Simulation summary

r2SCAN run on non-crystalline InGaZnO4, Zn atom (bonded to 3 O and 1 H; to 4 O without the defect; 1.75 Å from the defect) at an O vacancy holding one H (charge +1; as H on metal; the missing O was bonded to 2 Ga and 1 Zn; nearest metals Ga at 1.8 Å, Zn at 1.8 Å, Ga at 2.9 Å, Zn at 3.8 Å and Ga at 3.9 Å) (remark: such values missed their lab check; a learned potential made the glass) finished: ⁶⁷Zn C_Q = -26.2 MHz, ηQ = 0.48
HSE06 run on Si dangling bond (backed by two Si and one O) with B in place of the Si near the interface of HfO2/SiO2 on Si(001), 0.6 Å deep in Si, interface 1, top SiO2/Si(001) interface (remark: one site in one model) finished: total spin moment in charge state 0 = 0.00 Bohr magnetons, B–O bond length, the shortest bond of the B atom, in charge state 0 = 1.356 Å, IAO-based partial atomic charge on B at total charge 0 = 0.03 e
r2SCAN (VASP) run on silicon (Si) (space group Fd-3m), B on Si's site at the extrinsic stacking fault on (111), q = -1, with respect to the same defect in the bulk (remark: not checked against measurements) finished: segregation energy in a cubic-stacked layer 1.2 Å from the fault centre = 0.014 eV, segregation energy in a hexagonally stacked layer 2.0 Å from the fault centre = 0.047 eV, segregation energy in a hexagonally stacked layer 4.3 Å from the fault centre = 0.052 eV, segregation energy in a cubic-stacked layer 5.1 Å from the fault centre = 0.012 eV, segregation energy in a cubic-stacked layer 13.8 Å from the fault centre = 0.000 eV
rev-vdW-DF2//r2SCAN+rVV10 run on WF6/bixbyite-In2O3(111) (clean surface), coverage 0.56 per nm², reacted: split into WF5 (on In and O) and F (on In), 1 W-F bond opened (remark: not checked against measurements; other products may be lower) finished: energy change on reactive adsorption of the gas-phase molecule (negative if exothermic) = -2.64 eV
r2SCAN ΔSCF on r2SCAN+rVV10 geometries run on bare TiN(100) surface, Ga atom (bonded to 3 C, and to N of the surface) of intact adsorbed GaEt3, adsorbate coverage of 0.86 per nm² (remark: its lab check passed, but had no case like this; its calibration, in a metal, may not carry over; the hole is probably overscreened in this small cell) finished: binding energy Eb of the gallium 2p3/2 level with respect to the Fermi energy after calibration to one experimental line = 1117.34 eV
r2SCAN run on amorphous In-Ga-Zn-O (In:Ga:Zn = 4:1:1), O vacancy (charge +1; the missing O was bonded to 2 In and 1 Ga; nearest metals In at 1.9 Å, In at 2.0 Å, Ga at 2.8 Å, In at 3.2 Å and In at 4.0 Å) (remark: not checked against measurements; a learned potential made the glass; it may ionize in a larger cell; this form is never the stable one in HSE06) finished: In, Ga and H hyperfine-induced ESR width (SD of the full spectrum about its centre) = 282.6 mT, root-mean-square width of the entire electron spin resonance spectrum arising from indium, gallium and hydrogen hyperfine interactions (neglecting the nucleus that broadens it most) = 154.9 mT, spin PR (fraction of the ~170-atom supercell) = 0.070
LDA run on Ruddlesden-Popper Sr3Ti2O7 with Ti-site Sn substitution (x = 2/2 per formula unit), lowest arrangement found, stress-free, space group P21/m, the ideal Ruddlesden-Popper cell's axes a ≤ b (remark: the same calculation in PBEsol on the r2SCAN+rVV10 structure missed its lab check) finished: high-frequency dielectric constant along a = 4.59, bb component of the electronic dielectric tensor = 4.59, high-frequency dielectric constant along c = 4.54
PBEsol on r2SCAN+rVV10 geometries run on a shorted capacitor of wurtzite Al0.67Sc0.33N (0001) between Al(111) electrodes, 8 cation planes thick, ordered alloy with zigzag chains of the rarer cation, fcc Al strained to fit the film, abrupt single-domain model, with 2/3 N added for each outermost cation at its top interface, polarized toward the top interface (remark: not checked against measurements; an electrode reconstructed; an electrode reconstructed in the reference capacitor) finished: top-interface CBO shift from the stoichiometric-interface value = -0.15 eV
G₀W₀@r2SCAN + r2SCAN relaxation energies run on zinc-blende boron phosphide (space group F-43m), Y atom occupying a B lattice site (remark: less sure for a partly filled d or f shell; not converged with the cell's size; not checked against measurements) finished: (+/0) donor level above the valence band = 0.94 eV
detailed balance with unit sticking on r2SCAN+rVV10//rev-vdW-DF2 run on SiH2Br2 surface species on a NbSi2(10-12) slab with silicon termination (remark: the same calculation in rev-vdW-DF2 missed its lab check on binding energies; some starts fell apart, so it may be short-lived) finished: log10(kd/s⁻¹) for desorption at 200 °C = 6.1, log10(kd/s⁻¹) for desorption at 300 °C = 7.9, log10(kd/s⁻¹) for desorption at 400 °C = 9.2
HSE06-D3//r2SCAN+rVV10 run on XeF2 on clean AlN(10-10), coverage 1.08 per nm², reacted: split into Xe (on Al) and 2 × F (on Al), 2 Xe-F bonds opened (remark: not checked against measurements) finished: energy change on reactive adsorption of the gas-phase molecule (negative if exothermic) = -7.04 eV
B2GP-PLYP-D3(BJ)//ωB97X-D3(BJ) run on the gas-phase dissociative electron attachment e⁻ + SiH(NH2)3 → Si(NH2)3 + H⁻ (remark: not checked against measurements) finished: reaction threshold energy from thermochemistry at 0 K = 3.46 eV